a-InGaZnO4 at a low density of 4.75 g/cm³, hydroxyl's O at interstitial H (charge +1); r2SCAN with a full core hole (remark: such values missed their lab check; a learned potential made the glass; some sites aren't minima in HSE06; some sites include a lasting rearrangement of the glass); onset of the O K-edge absorption (where the cross-section reaches 0.25 Mb, with 1 eV broadening, calibrated to ZnO's measured peak, mean over the 3 sites where it's bonded to 2 In and 1 Ga): 533.62 eV; onset of the O K-edge absorption (where the cross-section reaches 0.25 Mb, with 1 eV broadening, calibrated to ZnO's measured peak, mean over the 3 sites where it's bonded to 3 In): 533.39 eV; onset of the O K-edge absorption (where the cross-section reaches 0.25 Mb, with 1 eV broadening, calibrated to ZnO's measured peak, mean over the 3 sites where it's bonded to 1 In and 1 Ga): 533.71 eV; onset of the O K-edge absorption (where the cross-section reaches 0.25 Mb, with 1 eV broadening, calibrated to ZnO's measured peak, mean over the 4 sites where it's bonded to 1 In, 1 Ga and 1 Zn): 533.46 eV; onset of the O K-edge absorption (where the cross-section reaches 0.25 Mb, with 1 eV broadening, calibrated to ZnO's measured peak, mean over the 7 sites where it's bonded to 1 In and 2 Zn): 533.36 eV